With HISS, we obtain for a vanadium substitutional on aluminum in sapphire (alumina) (net spin 0 μB at charge +2 and 1 μB at charge +1) (remark: this method missed its lab check) an ε(+/2+) − Ev of 1.42 eV and an Ec − ε(+/2+) of 8.03 eV. Calculations on Ti solute at the fcc Ir Σ7 (321)[1̄11] STGB (substituting for Ir, 3.62 solute atoms per nm²) with r²SCAN (remark: the solute's site lies off the boundary plane) yield a smallest distance between an titanium atom and any iridium atom of 2.59 Å, a Bader charge qB of the Ti impurity of 1.63 e and a change in grain boundary normal expansion with respect to the clean boundary of 0.03 Å. Calculations on the surface formed by adsorbing HCl on bare Cu₂O(111) at an areal density of 2.4 nm⁻² (1.24 nm² cell) with r2SCAN+rVV10 (remark: a rebuilt layer, which a real surface needn't reach; from a provisional projection) yield a mean ICOHP per Cl-Cu bond, added Cl with 1 Cu neighbors of -3.05 eV and a mean ICOBI per Cl–Cu bond, added Cl with 1 Cu neighbours of 0.46. Calculations on a surface Hf atom (bonded to 4 O and 2 F, and to N of the adsorbate; 0.9 Å below the adsorbate-free surface's top heavy atom) beside reacted trisilylamine (split into H6NSi2 (on Hf) and SiH3 (on O)) on surface-fluorinated monoclinic HfO₂(001) bearing 7.6 bridging fluorine atoms per square nanometer (coverage 0.95 per nm²) with HSE06 ΔSCF on r2SCAN+rVV10 geometries (remark: its lab check passed, but had no case like this; one of several forms of this termination; the surface is metastable, as it has a lower form; other products may be lower; less sure for a transition metal in a compound) yield a ΔBE(Hf 4f7/2) vs. the substrate peak of 0.30 eV. Calculations on the reaction P-O + HBr → P-Br + H-O of one molecule with one P-O bond in Si₃₂P₄O₇₄ model of phosphosilicate glass with one phosphorus atom per eight silicon atoms (at one 1.56 Å bond picked as typical, with the attacked P bonded to 4 O, and the leaving O to 1 P and 1 Si at an angle of 127° to the bond) with PBE0-D3(BJ) on r2SCAN+rVV10 geometries (remark: barely checked against measurements; the glass is a bond-switching model; other bonds change too; probably about 0.2 eV too low, to judge by coupled cluster on molecules; the highest of 2 saddles; a higher saddle may lie on the way) yield a saddle-point energy (isolated molecule + pristine glass taken as zero) of 2.36 eV and a reaction barrier measured from the molecule's most stable state beside the bond of 2.59 eV. Calculations on the intermediate in the aqueous cleavage of the Si-O bond of Si(CH3)(OH)2-OSiH3 (a cluster model of a low-k organosilicate) by acid hydrolysis with H3O⁺ (4 further explicit waters, etchant at 1 mol/L, associative path; at this point: adduct) with ωB97M-V/SMD//B3LYP-D4 yield a Wiberg bond index of the Si–O bond to the leaving group of 0.41, an IAO charge on the central Si atom of 1.79 e and a q_IAO(leaving O) of -0.85 e. Calculations on the second transition state in the aqueous cleavage of the Si-Si bond of SiH₂(SiH₃)-SiH₃ (a cluster model of silicon) by HF (6 further explicit waters, etchant at 1 mol/L, associative path; at this point: Si-Si breaks and H transfer) with B3LYP-D4/C-PCM yield a Si–Si distance to the leaving group of 3.273 Å and an imag. freq. (abs. value) of 779 cm^-1. With RPBE ΔSCF on r2SCAN+rVV10 geometries, we obtain for a surface Rh atom (bonded to 9 Rh, and to C of the adsorbate; 0.2 Å above the adsorbate-free surface's top heavy atom; one of 3 alike) beside intact adsorbed Co(CO)3(NO) on bare (111)-oriented rhodium surface (coverage 1.01 per nm²) (remark: its lab check passed, but had no case like this; at best metastable, as a reacted form is lower) an EB(Rh 3d5/2) (EF = 0, calibrated to one experimental line) of 307.41 eV and a ΔBE(Rh 3d5/2) vs. the substrate peak of 0.19 eV. With HSE06 ΔSCF on r2SCAN+rVV10 geometries, we obtain for an In atom (bonded to 3 N, and to O of the surface) of intact adsorbed In(NMe2)3 on a-InGaZnO₄ functionalized with OH at 6.9 groups/nm² (coverage 0.86 per nm²) (remark: its lab check passed, but had no case like this; one small patch, and a learned potential made the glass; the surface is metastable, as it has a lower form) a ΔBE(In 3d5/2) vs. the substrate peak of 1.23 eV. With rev-vdW-DF2//r2SCAN+rVV10, we obtain for the reaction Al* + 3 F* + 2 Zn(C2H5)2(g) → Al vacancy + AlF(C2H5)2(g) + 2 ZnF(C2H5)(g) at a top Al atom (originally bonded to 6 F) on (011̄2) surface of α-AlF₃ at its hexacoordinate site (1.92 nm² cell) (remark: r2SCAN+rVV10 missed its lab check on which materials etch) an overall reaction energy, normalized per atom removed of 6.09 eV. With r2SCAN on HSE06 geometries, we obtain for a zinc substitutional on silicon in zincblende SiGe (an ordered alloy, charge -1, spin 1/2, about Cs symmetry, nucleus: Ge with 4 Si at 2.40 to 2.41 Å, 3.89 Å from the atom with the most spin, mean of 2 alike) (remark: probably depends on the cell's size) a spin density integrated over the atom's Voronoi cell of 0.028 electrons. Calculations on an In atom (bonded to 5 O; 3.17 Å from the defect) at interstitial H (charge -1; as H on metal; nearest metals Ga at 1.6 Å, Ga at 2.0 Å, Ga at 2.9 Å, Ga at 3.0 Å and In at 3.1 Å) in In-Ga-O in the amorphous phase (In:Ga at. ratio 1:2) with LAK on r2SCAN geometries (remark: such values missed their lab check, which had only other elements; a learned potential made the glass; usually not the lowest form at this charge) yield a nuclear quadrupole interaction constant C_Q(¹¹⁵In) of -198 MHz. Calculations on the band of the O-H stretch of OH bonded to Si (one mode per cell) at the reacting site before the step O-SiMe3* + MgCp2 → O-Mg(C5H5)* + Si(C5H5)Me3 (earlier: SiMe3(NMe2) binds at O-H and loses NMe2 as HNMe2) on α-cristobalite SiO₂(101) slab bearing 4.9 single silanols (≡Si-OH) per square nanometer of surface (1.6 nm² cell) with r2SCAN+rVV10 yield an average bond length for the stretching mode of 0.963 Å and a Cartesian interatomic force constant along the bond of 48.9 eV/Å². With HSE06, we obtain for a pair made of a zinc substitutional on gallium and a sulfur substitutional on oxygen in monoclinic gallium oxide (in its lowest form at each charge) (remark: its two charges lie on unlike sites or axes; not checked against measurements) an ε(-/+) − Ev of 1.98 eV, a ∂(ε(+1/-1) − E_VBM)/∂P of 2 meV/GPa and a pressure coefficient of the energy separation from the (+1/-1) level up to the CBM of 44 meV/GPa. With HISS, we obtain for H_i defect in amorphous In-Ge oxide, cation ratio In:Ge = 5:1 (remark: a learned potential made the glass; not checked against measurements; some of its traps are shallow in r2SCAN, and may ionise in a larger cell) a standard deviation of the (+1/-1) charge transition level over sites of 0.20 eV and a std. dev. of ε(+1/-1) across sites, each charge state taken after any hop to lower energy of 0.19 eV. With HSE06 on r2SCAN geometries, we obtain for an H atom (neighbours Ga at 1.58 Å (which has 3 O), Zn at 2.12 Å (3 O); nearest O at 2.56 and 2.56 Å) at an O vacancy holding one H (charge +1; as H on metal; the missing O was bonded to 1 Ga and 3 Zn; nearest metals Ga at 1.7 Å, Zn at 2.2 Å, Zn at 2.3 Å, Zn at 2.6 Å and Zn at 3.4 Å) in amorphous Ga-Zn oxide (Ga:Zn = 1:2) (remark: such values missed their lab check, which had only other elements; a learned potential made the glass) a ²H quadrupolar coupling constant (C_Q) of 0.070 MHz and a quadrupolar asymmetry parameter ηQ of 0.14. Calculations on out-diffusion of sulfur at the stepped (101̄5) surface of ruthenium (1.0 S atoms/nm², from its most stable site up to 2.15 Å deep to that on the surface) with RPBE on rescaled rev-vdW-DF2 geometries (remark: not checked against measurements; a host atom moved far off its site; metastable, as a structure with a displaced host atom lies lower; the saddle leads to a state with a displaced host atom) yield an overall energy barrier without zero-point correction of 0.57 eV. Calculations on a Ga atom (bonded to 4 O; 2.96 Å from the defect) at an O vacancy holding one H (charge +1; as H on metal; the missing O was bonded to 1 Ga and 3 Zn; nearest metals Zn at 2.0 Å, Zn at 2.0 Å, Ga at 2.1 Å, Zn at 2.1 Å and Ga at 3.2 Å) in Ga-Zn-O in the amorphous phase (Ga:Zn at. ratio 1:1) with LAK on r2SCAN geometries (remark: such values missed their lab check; a learned potential made the glass; the sign means little, as η is near 1) yield a ⁷¹Ga NMR quadrupolar coupling parameter C_Q of 4.9 MHz. With PBEsol ΔSCF on r2SCAN+rVV10 geometries, we obtain for a C atom (in a molecule with no bond to the surface; bonded to O and 2 C; one of 2 alike) of intact adsorbed 2,2,6,6-tetramethyl-3,5-heptanedione (enol) on β-Si₃N₄(0001) termination carrying 6.0 NH₂ + 6.0 NH per nm² (coverage 0.67 per nm²) (remark: its lab check passed, but had no case like this; less sure, as electrons probably drifted into a level that the hole pulls down) a C 1s core ionization energy (relative to the vacuum level of the surface with no adsorbate, calibrated using one experimental peak) of 291.53 eV. Calculations on Si–Ge bond oxidation in Si(OH)F₂-GeH₃ (SiGe model cluster) by aqueous HO₂⁻ (3 further explicit waters, etchant at 1 mol/L, multistep oxidation) with ωB97M-V/SMD//B3LYP-D4 (remark: this method missed its lab check; no saddle was found, so a constrained structure stands in for it) yield a ΔE_elec of TS1 (Si-O formation) vs. separated reactants of -43.8 kJ/mol. With PBEsol ΔSCF on r2SCAN+rVV10 geometries, we obtain for a surface Zn atom (bonded to 3 O; 1.5 Å below the adsorbate-free surface's top heavy atom) beside intact adsorbed MoF6 on ZnO(0001) (wurtzite, hydroxylated, 5.6 bridging OH/nm²) (coverage 0.92 per nm²) (remark: its lab check passed, but had no case like this; the slab has an unscreened polarization field; partly dissociated, with a bond stretched by over 18%; the slab's own field lowers the top's lines by roughly 0.2 eV against the substrate's; its calibration, in a metal, may not carry over; a bond of the surface opens) a Zn 2p3/2 core ionization energy (relative to the vacuum level of the surface with no adsorbate, calibrated using one experimental peak) of 1025.03 eV. With PBEsol, we obtain for a single W adatom at a B step (with a triangular microfacet) of Pd(111) (remark: the adatom is metastable, as it's lower once it enters or rearranges the surface; the program warned about an electronic state) a first-neighbour Pd distance at the step foot of 2.38 Å, a Bader atomic charge at the step foot of 0.99 e and a magnitude of the Hirshfeld spin moment at the step's foot of 0.00 μB. With rev-vdW-DF2, we obtain for SiH₃Cl on Co/Si-terminated CoSi(100) with 3.4 preadsorbed CO per nm² (1.17 nm² cell) (remark: this method missed its lab check on clean surfaces; it may split as it lands) an adsorption energy E_ads (negative = bound) of -1.68 eV. Calculations on interstitial O paired with Cl substituting for Mo in molybdenum (Mo) (#229) (108-site supercell) with r²SCAN yield a Cl–O interatomic distance (most energetically favourable geometry identified) of 2.36 Å.